Relaxed structures from a DFT study of CH3CH(CH3)OH adsorbed on Mo(110) precovered with 10.7 O per nm²

They can include metastable forms and reference structures, such as a clean host or a free molecule. Learned potentials proposed many of the starting structures, and made any amorphous part.

A slab (C3H8Mo64O13), relaxed in rev-vdW-DF2 with the first 32 atoms held:
88
Lattice="10.9074 0 0 -3.6358 10.2836 0 0 0 25" pbc="T T F"
Mo 0 0 6
Mo 2.727 0 6
Mo 5.454 0 6
Mo 8.181 0 6
Mo -0.909 2.571 6
Mo 1.818 2.571 6
Mo 4.545 2.571 6
Mo 7.272 2.571 6
Mo -1.818 5.142 6
Mo 0.909 5.142 6
Mo 3.636 5.142 6
Mo 6.363 5.142 6
Mo -2.727 7.713 6
Mo 0 7.713 6
Mo 2.727 7.713 6
Mo 5.454 7.713 6
Mo 0.909 1.285 8.226
Mo 3.636 1.285 8.226
Mo 6.363 1.285 8.226
Mo 9.089 1.285 8.226
Mo 0 3.856 8.226
Mo 2.727 3.856 8.226
Mo 5.454 3.856 8.226
Mo 8.181 3.856 8.226
Mo -0.909 6.427 8.226
Mo 1.818 6.427 8.226
Mo 4.545 6.427 8.226
Mo 7.272 6.427 8.226
Mo -1.818 8.998 8.226
Mo 0.909 8.998 8.226
Mo 3.636 8.998 8.226
Mo 6.363 8.998 8.226
Mo 1.856 2.523 10.441
Mo -0.894 10.282 10.446
Mo 7.256 10.261 10.447
Mo 5.445 0.008 10.477
Mo -0.859 2.539 10.489
Mo 4.535 2.579 10.462
Mo 7.277 2.563 10.467
Mo -1.763 5.111 10.484
Mo 0.974 5.104 10.47
Mo 3.675 5.132 10.475
Mo 6.389 5.152 10.456
Mo -2.707 7.696 10.471
Mo 0.018 7.694 10.475
Mo 2.733 7.709 10.503
Mo 5.448 7.72 10.475
Mo 4.556 10.269 10.461
Mo 6.355 1.308 12.55
Mo 8.334 3.857 12.639
Mo -1.831 8.862 12.625
Mo 0.885 0.98 12.667
Mo 3.511 1.231 12.725
Mo 9.043 1.256 12.748
Mo 0.238 3.709 12.665
Mo 2.89 3.977 12.708
Mo -0.717 6.26 12.737
Mo 1.927 6.417 12.687
Mo 7.387 6.39 12.715
Mo 4.696 6.459 12.723
Mo 6.364 8.915 12.726
Mo 0.854 9.006 12.746
Mo 5.685 3.918 12.75
Mo 3.601 9.026 12.771
O 1.853 2.523 13.701
O 4.994 2.344 13.782
O 9.655 2.925 13.828
O 10.388 0.291 13.925
O 7.553 0.44 13.924
O 8.739 5.423 13.88
O 3.23 5.51 13.922
O 5.995 5.478 13.946
O -0.505 7.92 13.85
O 2.174 8.03 13.898
O 7.739 8.031 13.904
O 4.934 8.088 13.954
O 4.083 0.101 14.672
H 4.858 0.642 14.957
H -1.238 9.54 15.497
H 2.337 1.713 15.94
C -0.35 10.041 15.904
H 0.756 8.199 16.155
C 2.916 1.051 16.599
C 0.477 9.086 16.736
H 3.814 1.587 16.945
H 1.393 9.576 17.104
H 2.301 0.818 17.48
H -0.111 8.767 17.608

A slab (C3H8Mo64O13), relaxed in rev-vdW-DF2 with the first 32 atoms held:
88
Lattice="10.9074 0 0 -3.6358 10.2836 0 0 0 25" pbc="T T F"
Mo 0 0 6
Mo 2.727 0 6
Mo 5.454 0 6
Mo 8.181 0 6
Mo -0.909 2.571 6
Mo 1.818 2.571 6
Mo 4.545 2.571 6
Mo 7.272 2.571 6
Mo -1.818 5.142 6
Mo 0.909 5.142 6
Mo 3.636 5.142 6
Mo 6.363 5.142 6
Mo -2.727 7.713 6
Mo 0 7.713 6
Mo 2.727 7.713 6
Mo 5.454 7.713 6
Mo 0.909 1.285 8.226
Mo 3.636 1.285 8.226
Mo 6.363 1.285 8.226
Mo 9.089 1.285 8.226
Mo 0 3.856 8.226
Mo 2.727 3.856 8.226
Mo 5.454 3.856 8.226
Mo 8.181 3.856 8.226
Mo -0.909 6.427 8.226
Mo 1.818 6.427 8.226
Mo 4.545 6.427 8.226
Mo 7.272 6.427 8.226
Mo -1.818 8.998 8.226
Mo 0.909 8.998 8.226
Mo 3.636 8.998 8.226
Mo 6.363 8.998 8.226
Mo 2.754 0.014 10.44
Mo 2.699 7.721 10.448
Mo 4.584 10.28 10.45
Mo 0.029 -0.001 10.454
Mo 1.81 2.576 10.466
Mo 4.542 2.574 10.465
Mo 7.249 2.57 10.488
Mo 9.98 2.573 10.478
Mo 0.832 5.138 10.464
Mo 3.568 5.137 10.464
Mo 6.291 5.155 10.482
Mo 9.008 5.168 10.494
Mo -0.04 7.749 10.491
Mo 5.415 7.739 10.455
Mo 8.112 7.756 10.458
Mo 1.835 10.278 10.482
Mo 0.991 1.403 12.635
Mo 9.171 1.365 12.639
Mo 6.477 1.343 12.679
Mo 3.737 1.371 12.692
Mo -0.156 3.922 12.742
Mo 2.595 3.894 12.736
Mo 5.309 3.913 12.746
Mo 8.049 3.963 12.747
Mo 1.435 6.341 12.678
Mo 4.142 6.399 12.68
Mo -1.25 6.517 12.652
Mo 6.831 6.457 12.68
Mo 1.178 8.989 12.717
Mo 3.877 9.061 12.663
Mo -1.634 9.189 12.691
Mo 6.627 9.141 12.801
O -2.684 7.722 13.679
O 2.571 7.778 13.678
O 5.332 7.771 13.688
O -0.171 9.914 13.848
O -0.36 2.203 13.914
O 2.354 2.212 13.903
O 5.159 2.224 13.911
O 7.852 2.251 13.877
O 3.971 4.834 13.944
O -1.46 4.938 13.903
O 6.701 4.873 13.939
O 1.242 4.825 13.951
H 10.456 0.654 14.958
O 6.704 9.957 14.952
H 4.162 8.997 15.663
H 6.157 7.402 15.919
H 8.009 0.463 16.022
C 6.17 9.543 16.276
C 4.663 9.726 16.317
H 7.728 8.051 16.467
C 6.639 8.135 16.578
H 6.647 10.246 16.98
H 4.3 9.555 17.341
H 6.374 7.888 17.616

A slab (C3H8Mo64O13), relaxed in rev-vdW-DF2 with the first 32 atoms held:
88
Lattice="10.9074 0 0 -3.6358 10.2836 0 0 0 25" pbc="T T F"
Mo 0 0 6
Mo 2.727 0 6
Mo 5.454 0 6
Mo 8.181 0 6
Mo -0.909 2.571 6
Mo 1.818 2.571 6
Mo 4.545 2.571 6
Mo 7.272 2.571 6
Mo -1.818 5.142 6
Mo 0.909 5.142 6
Mo 3.636 5.142 6
Mo 6.363 5.142 6
Mo -2.727 7.713 6
Mo 0 7.713 6
Mo 2.727 7.713 6
Mo 5.454 7.713 6
Mo 0.909 1.285 8.226
Mo 3.636 1.285 8.226
Mo 6.363 1.285 8.226
Mo 9.089 1.285 8.226
Mo 0 3.856 8.226
Mo 2.727 3.856 8.226
Mo 5.454 3.856 8.226
Mo 8.181 3.856 8.226
Mo -0.909 6.427 8.226
Mo 1.818 6.427 8.226
Mo 4.545 6.427 8.226
Mo 7.272 6.427 8.226
Mo -1.818 8.998 8.226
Mo 0.909 8.998 8.226
Mo 3.636 8.998 8.226
Mo 6.363 8.998 8.226
Mo 4.558 2.58 10.435
Mo 3.665 5.136 10.429
Mo 1.824 10.279 10.425
Mo -0.876 2.544 10.493
Mo 1.859 2.561 10.483
Mo 7.281 2.565 10.476
Mo -1.812 5.135 10.474
Mo 0.913 5.15 10.46
Mo 6.358 5.142 10.471
Mo -2.71 7.693 10.478
Mo 0.021 7.704 10.502
Mo 2.732 7.69 10.454
Mo 5.46 7.7 10.477
Mo -3.592 10.258 10.489
Mo -0.854 10.274 10.463
Mo 4.558 10.267 10.484
Mo 6.416 1.329 12.638
Mo 0.012 3.75 12.638
Mo 2.702 3.8 12.621
Mo 1.899 6.389 12.623
Mo 3.665 9.097 12.639
Mo 9.211 1.239 12.736
Mo 3.84 1.272 12.706
Mo 8.204 3.774 12.729
Mo 5.447 3.916 12.725
Mo 7.33 6.345 12.712
Mo 4.537 6.48 12.725
Mo -1.798 8.844 12.704
Mo 0.981 8.988 12.681
Mo 6.463 8.953 12.737
Mo 1.003 1.092 12.751
Mo -0.838 6.187 12.825
O 1.35 2.807 13.822
O 0.493 7.332 13.808
O -0.52 9.999 13.802
O 7.686 0.406 13.87
O 4.025 2.904 13.873
O 6.751 2.914 13.89
O 9.559 2.897 13.912
O 8.646 5.42 13.946
O 5.843 5.549 13.924
O 7.792 7.99 13.925
O 4.948 8.149 13.874
O 10.5 0.295 13.957
O 3.071 6.352 14.632
H 3.161 7.269 14.977
H 3.405 4.456 15.371
H 0.983 4.972 15.646
C 3.101 5.415 15.815
H 5.137 5.992 16.268
C 1.706 5.329 16.393
C 4.162 5.921 16.768
H 1.371 6.305 16.776
H 1.707 4.61 17.226
H 3.887 6.908 17.176
H 4.25 5.224 17.613

A slab (C3H8Mo64O13), relaxed in rev-vdW-DF2 with the first 32 atoms held:
88
Lattice="10.9074 0 0 -3.6358 10.2836 0 0 0 25" pbc="T T F"
Mo 0 0 6
Mo 2.727 0 6
Mo 5.454 0 6
Mo 8.181 0 6
Mo -0.909 2.571 6
Mo 1.818 2.571 6
Mo 4.545 2.571 6
Mo 7.272 2.571 6
Mo -1.818 5.142 6
Mo 0.909 5.142 6
Mo 3.636 5.142 6
Mo 6.363 5.142 6
Mo -2.727 7.713 6
Mo 0 7.713 6
Mo 2.727 7.713 6
Mo 5.454 7.713 6
Mo 0.909 1.285 8.226
Mo 3.636 1.285 8.226
Mo 6.363 1.285 8.226
Mo 9.089 1.285 8.226
Mo 0 3.856 8.226
Mo 2.727 3.856 8.226
Mo 5.454 3.856 8.226
Mo 8.181 3.856 8.226
Mo -0.909 6.427 8.226
Mo 1.818 6.427 8.226
Mo 4.545 6.427 8.226
Mo 7.272 6.427 8.226
Mo -1.818 8.998 8.226
Mo 0.909 8.998 8.226
Mo 3.636 8.998 8.226
Mo 6.363 8.998 8.226
Mo 3.648 5.127 10.438
Mo -2.695 7.684 10.446
Mo 5.473 0.005 10.457
Mo -0.902 2.574 10.48
Mo 1.852 2.568 10.468
Mo 4.549 2.566 10.46
Mo 7.268 2.57 10.46
Mo 6.353 5.111 10.457
Mo 9.077 5.144 10.451
Mo 0.88 5.156 10.483
Mo 0.006 7.713 10.464
Mo 2.725 7.691 10.476
Mo 5.49 7.683 10.505
Mo -3.578 10.252 10.49
Mo -0.869 10.28 10.469
Mo 4.589 10.265 10.485
Mo -0.02 3.835 12.585
Mo 2.67 3.825 12.635
Mo 7.221 6.231 12.646
Mo 1.845 6.453 12.639
Mo 3.77 9.015 12.633
Mo 9.145 1.174 12.654
Mo 0.932 1.253 12.741
Mo 3.714 1.259 12.713
Mo 6.432 1.276 12.709
Mo 5.418 3.811 12.729
Mo -1.009 6.4 12.709
Mo 4.496 6.4 12.732
Mo -1.61 9.059 12.658
Mo 8.192 3.732 12.772
Mo 6.635 8.877 12.751
Mo 1.152 9.057 12.766
O -2.704 7.676 13.748
O 0.429 7.456 13.784
O 5.049 8.069 13.842
O 2.293 0.316 13.917
O 5.043 0.333 13.948
O 7.751 0.318 13.875
O 10.441 0.3 13.902
O 6.815 2.898 13.938
O 1.238 2.954 13.857
O 3.962 2.953 13.901
O -1.339 4.724 13.886
O 5.857 5.466 13.915
O 3.044 6.373 14.631
H 3.142 7.29 14.977
H 3.223 4.459 15.382
H 0.846 5.174 15.625
C 2.99 5.439 15.821
H 5.061 5.859 16.286
C 1.587 5.469 16.381
C 4.08 5.867 16.779
H 1.328 6.469 16.762
H 1.519 4.752 17.213
H 3.881 6.873 17.183
H 4.109 5.167 17.626
